When the Ca3Zn2Ge4(0 1 0) surface [C2/m] (8.4 Å film) is calculated with DFT-PBEsol, the N(E) within ~0.2 eV of E_F is 0.364 states/eV per atom.

When the Pd8AuSn2(0 0 1) surface [Immm] (17.9 Å film) is calculated with rev-vdW-DF2, the electron work function is 5.0 eV.

We ran HISS on the YCu4Zn2(1 0 1) surface [I4/mmm] (3.9 Å film) and found that its electron work function is 4.4 eV.

When Hf3AlC [Cmcm] is calculated with DFT-r2SCAN, the cell length a is 3.341 Å, the unit-cell parameter b is 11.46 Å and the cell length c is 8.991 Å.

We ran DFT (LDA) on a freestanding sheet of TeSe2 [C2/m] (3 layers) and found that its electron band mass is 0.20 m0.

We ran HSE06+D3(BJ) on a Cl_{S} center (site 2 of 5) in ZrSn2S5Se [Cm] (1 in 15) and found that its calculated largest energy gap near the Fermi level is 0.961 eV and its calculated electronic gap between occupied and empty levels is 0.000 eV.

We ran OFR2 on a Pb_{Ta} center in Ta2GaC MAX phase (1 in 16) (remark: doubtful: it includes the strain energy of another functional's geometry) and found that its ΔE_sub is 5.0 eV.

We ran DFT-r2SCAN on a neutral Ir vacancy in IrCu2Al9 [P4/mmm] (48-atom cell) and found that its N(E) within ~0.4 eV of E_F is 0.335 states/eV per atom.

When an Ag_{Zn} center in rock-salt zinc(II) oxide (1 in 16) is calculated with DFT-PBEsol (remark: doubtful), the ΔE_sub is 3.4 eV.

We ran PET-MAD-S 1.6 (machine-learned potential) on an In_{Zn} center (site 2 of 3) in Sr2Zn4AlSn3 [C222] (1 in 12) and found that its ΔE_sub is 0.3 eV.

We ran DFT-r2SCAN on a neutral Pd-on-Al antisite in Sr3Pd7Al2 [C2/m] (36-atom cell) and found that its mean radial displacement of the defect's first coordination shell (positive outward) is 0.134 Å and its max. displacement of host atoms is 0.195 Å.

We ran DFT-PBEsol on a V_{S}^0 center (next to 1 Au and 2 Sc) in BaScAuS3 [P21/m] (48-atom cell, from the pure elements) and found that its defect formation enthalpy ΔH_f is 2.0 eV.

We ran MACE-MPA-0 (machine-learned potential) on a N_{Al}^0 center (site 1 of 4) in ordered Ga0.2Al0.8N [Cm] (50-atom cell, from the pure elements) and found that its defect formation enthalpy ΔH_f is 9.7 eV.

We ran DFT-r2SCAN on a V_{O}^0 center (site 2 of 6) in Cd3InAlO6 [R3m] (33-atom cell) and found that its calculated electronic gap between occupied and empty levels is 0.000 eV and its calculated largest energy gap near the Fermi level is 0.229 eV.

When Cs2CdNiF6 [Fm-3m] is calculated with PBEsol+DMFT (remark: not the ground state), the largest persistent d-electron local moment in the paramagnet is 1.933 μB and the max. d-shell μ_inst is 1.950 μB.

When an In_{Mg} center (site 1 of 2) in Mg2PbMnO6 [R3] (1 in 8) is calculated with r2SCAN+rVV10, the ΔE_sub is 2.7 eV.

We ran PET-OMat-S (machine-learned potential) on Cd substituting for Ga in GeGa2O4 [Ama2] (1 in 12) and found that its ΔE_sub is 2.2 eV.

In the lab, Cu2HgSnTe4 (I-42m) shows a = 6.191, c = 12.263 Å (stannite, 300 K). When Cu2HgSnTe4 [I-42m] is calculated with DFT-r2SCAN (remark: doubtful: the k-mesh, or the interpolation on it, may be too coarse), the cell length a is 6.292 Å and the cell length c is 12.29 Å.

When Pd substituting for V (7-fold site) in V5S4 [I4/m] (1 in 15) is calculated with r2SCAN+SOC (remark: doubtful: it includes the strain energy of another functional's geometry), the ΔE_sub is 1.7 eV.

We ran DFT-r2SCAN on a Bi_{Pt} center in Cu3Au-type Pt3In (8.33% Bi) and found that its cell length a is 4.075 Å, its average bond length at the dopant site (12 nearest neighbors) is 2.938 Å and its relative change in mean atomic volume is 4.559 %.

We ran SevenNet-l3i5 (machine-learned potential) on ordered CsAg2Br0.5Cl2.5 [Amm2] and found that its aggregate shear-wave velocity V_S is 1.034 km/s and its elastic Debye temperature θ_D is 105.9 K.

We ran DFT-r2SCAN on the cobalt phosphoselenide(1 0 0) surface [P21/c] (16.6 Å film) and found that its ionisation energy is 5.1 eV.

We ran DFT-HSE06 on MnSnSe4 [P2/m] and found that its calculated energy band gap is 0.0 eV.

When Nb substituting for Ga in wurtzite GaP [P63mc] (1 in 18) is calculated with DFT-r2SCAN, the total spin moment per cell is 1.998 μB and the highest spin magnetic moment among all atomic sites is 1.242 μB.